Formula; Symmetry; System; Theory; Distance between the Fe-Fe neighbours that the load stretches most (at 17.5% shear strain) [Å]; Distance between the Fe-Fe neighbours that the load stretches most (at 21% shear strain) [Å]; Distance between the Fe-Fe neighbours that the load stretches most (at 24.5% shear strain) [Å]
iron (Fe); Im-3m, #229; in shear on (110) along [1-10], other stresses relaxed; DFT (PBEsol); 3.088; 3.153; 3.215